When Si substituting for Al at the (112)[1-10] symmetric tilt grain boundary in θ-CuAl2 (substituting for Al 2.2 Å from the boundary plane, one solute atom per 0.83 nm²) is calculated with DFT (r2SCAN) (remark: not checked against measurements), the bulk-to-segregation-site energy difference for the solute, substitutional in bulk CuAl2 as reference (negative = exothermic segregation) is 0.05 eV.

When S substituting for Cu at the coincidence interface of Al-terminated θ-CuAl2(001) with Ti(0001) (substituting on the most compressed Cu site, one solute atom per 1.08 nm², matched at 3:15 surface cells, rotated by 15°, Ti strained by 0.1% and -3.6%) is calculated with DFT (r2SCAN) (remark: not checked against measurements; an idealized interface, with no sites tried inside the Ti; the partner has distorted; the host has moments that may be an artifact; the interface was relaxed in a higher electronic state; the solute relaxes over 1 Å off that site), the bulk-to-segregation-site energy difference for the solute, substitutional in bulk CuAl2 as reference (negative = exothermic segregation) is -2.33 eV.

We ran DFT (r2SCAN) on S substituting for Al at the coincidence interface of Al-terminated θ-CuAl2(001) with TiN(001) (substituting for Al 1.6 Å from the interface plane, one solute atom per 0.72 nm², matched at 1:4 surface cells, rotated by 0°, TiN strained by 0.3% and 0.3%) (remark: not checked against measurements; an idealized interface, with no sites tried inside the TiN; the solute relaxes over 1 Å off that site) and found that its bulk-to-segregation-site energy difference for the solute, substitutional in bulk CuAl2 as reference (negative = exothermic segregation) is -0.38 eV.

When S substituting for Al at the coincidence interface of Al-terminated θ-CuAl2(001) with two sheets of graphene (substituting on the most compressed Al site, one solute atom per 1.08 nm², matched at 3:20 surface cells, rotated by 15°, graphene strained by 3.5% and -0.4%) is calculated with r2SCAN+rVV10 (remark: not checked against measurements; an idealized interface, with no sites tried inside the graphene), the bulk-to-segregation-site energy difference for the solute, substitutional in bulk CuAl2 as reference (negative = exothermic segregation) is 0.51 eV.

When S substituting for Cu at the metastable form of the coincidence interface of Al-terminated θ-CuAl2(001) with Ta-terminated WC-type TaN(0001) (1 solute per 1.08 nm², 3:15 surface unit cell match, twist angle 15°, TaN strain 0.1% and -3.7%) is calculated with DFT (PBEsol) (remark: not checked against measurements; an idealized interface, with no sites tried inside the TaN; the clean interface may be only metastable), the min E_seg vs. substitutional solute in bulk CuAl2 (E_seg < 0: segregation favored) is -1.95 eV.

When Cl substituting for Al at the coincidence interface of Al-terminated θ-CuAl2(001) with O-terminated α-quartz SiO2(0001) (solute in place of Al, 0.3 Å away from the interface plane, areal density one solute per 1.08 nm², 3:5 cell matching, rotation angle 15°, SiO2 in-plane strains of 3.5% and -0.4%) is calculated with DFT (r2SCAN) (remark: not checked against measurements; an idealized interface, with no sites tried inside the SiO2; the partner has distorted), the bulk-to-segregation-site energy difference for the solute, substitutional in bulk CuAl2 as reference (negative = exothermic segregation) is -2.18 eV.